Computed values

When Li6Ti2B6F5 [R-3m] is calculated with DFT-PBE, the density is 2.93 g/cm³, the energy above competing phases is 59 meV/atom, the cohesive energy is 5.21 eV/atom and the states at Fermi level is 0.13 per eV per atom.

When K2PdSb2 [Cmcm] is calculated with r²SCAN+rVV10, the density is 4.44 g/cm³ and the cohesive energy is 2.95 eV/atom.

When LiCo2Ge [Fm-3m] is calculated with DFT-r2SCAN, the density is 7.71 g/cm³, the energy above competing phases is 98 meV/atom, the cohesive energy is 3.80 eV/atom and the states at Fermi level is 0.37 per eV per atom.

When CaBiO2Cl [Cmcm] is calculated with r²SCAN+rVV10, the density is 5.78 g/cm³, the energy above competing phases is 16 meV/atom and the cohesive energy is 4.63 eV/atom.

We ran DFT-r2SCAN on LaPt3Cu2 [P6/mmm] and found that its density is 13.59 g/cm³, its cohesive energy is 5.54 eV/atom and its states at Fermi level is 0.431 per eV per atom.

When K2Mn4GeSe3 [Amm2] is calculated with r²SCAN+rVV10, the density is 4.24 g/cm³, the energy above competing phases is 99 meV/atom and the cohesive energy is 3.60 eV/atom.

We ran r²SCAN+rVV10 on anti-Ruddlesden-Popper Sr4P2O [I4/mmm] and found that its density is 3.90 g/cm³ and its cohesive energy is 4.34 eV/atom.

We ran DFT-PBE on layered lithium chromium oxide and found that its density is 4.29 g/cm³, its energy above competing phases is -70 meV/atom and its cohesive energy is 5.07 eV/atom.

We ran DFT-PBE on KCr5Te8 [C2/m] and found that its density is 5.76 g/cm³, its energy above competing phases is -2 meV/atom, its cohesive energy is 3.23 eV/atom and its states at Fermi level is 0.11 per eV per atom.

When Ce2W9O28 [I4/mmm] is calculated with DFT-r2SCAN, the density is 7.57 g/cm³, the energy above competing phases is 58 meV/atom, the cohesive energy is 6.55 eV/atom and the states at Fermi level is 0.23 per eV per atom.

When ZrNbNi2Ga2 [P-62m] is calculated with DFT-r2SCAN, the density is 8.18 g/cm³, the cohesive energy is 5.07 eV/atom and the states at Fermi level is 0.45 per eV per atom.

When KHgAu(CN)3 [C2/m] is calculated with DFT-PBEsol, the density is 4.79 g/cm³.